1. MgGaAlO4 (space group Imma), Cu at the Mg position, 1 out of 4: GGA-PBEsol total spin moment per cell 0.999 Bohr magnetons, maximum site-projected spin moment 0.608 Bohr magnetons
2. Ba5SrO6 (space group C2/m), neutral Ba monovacancy (site 1 of 3), 24 atoms per supercell: GGA-PBE total spin moment per cell 2 Bohr magnetons, maximum site-projected spin moment 0.244 Bohr magnetons
3. SnGe (space group P3m1), In substituting for Sn (site 2 of 4), under +1% of biaxial strain in the (0001) plane, 6.25% In: r²SCAN (remark: doubtful) total spin moment per cell 0.000 Bohr magnetons, maximum site-projected spin moment 0.000 Bohr magnetons
4. InGa3Al2N6 (space group P3m1), S substituting for N (site 5 of 6), 1 in 18: r2SCAN+D3(BJ) (remark: doubtful) total spin moment per cell 0.118 Bohr magnetons, maximum site-projected spin moment 0.005 Bohr magnetons
5. YSc4N5 (space group C2/m), neutral Sc monovacancy (site 2 of 2), 30 atoms per supercell: DFT-LDA (remark: doubtful: the moment doesn't fit the electron count, so bands are partly filled on this k-mesh) total spin moment per cell 1.149 Bohr magnetons, maximum site-projected spin moment 0.236 Bohr magnetons
6. WS2, As at the S position in a sheet, 7.14% As-doped: GGA-PBE (remark: doubtful) total spin moment per cell 0.332 Bohr magnetons, maximum site-projected spin moment 0.034 Bohr magnetons
7. Hf2Sn2S3Se5 (space group Pm), neutral Se monovacancy (site 4 of 5), 24 atoms per supercell: PBE+D3(BJ) (remark: doubtful) total spin moment per cell 0.218 Bohr magnetons, maximum site-projected spin moment 0.036 Bohr magnetons
8. GaVC2 (space group R3m), neutral C monovacancy (next to 1 Ga and 3 V), 28 atoms per supercell: r²SCAN total spin moment per cell 2 Bohr magnetons, maximum site-projected spin moment 0.500 Bohr magnetons
9. ordered Hf0.25Zr0.75O2 (space group Pmm2), Sb at the Zr position (site 1 of 2), 1 out of 6: AM05 total spin moment per cell 0.958 Bohr magnetons, maximum site-projected spin moment 0.136 Bohr magnetons
10. Ga4ScAlN6 (space group Cm), C substituting for N (site 2 of 6), 1 in 18: GGA-PBE total spin moment per cell 1 Bohr magnetons, maximum site-projected spin moment 0.416 Bohr magnetons
11. InGaAl2N4 (space group P-42m), neutral In monovacancy, 32 atoms per supercell: GGA-PBEsol total spin moment per cell 3 Bohr magnetons, maximum site-projected spin moment 0.460 Bohr magnetons
12. 8H-ZnS (space group P63mc), neutral Zn vacancy (site 3 of 4), 48-atom cell: revPBE+D3(BJ) (remark: doubtful: the moment doesn't fit the electron count, so bands are partly filled on this k-mesh) total spin moment per cell 0.874 Bohr magnetons, maximum site-projected spin moment 0.090 Bohr magnetons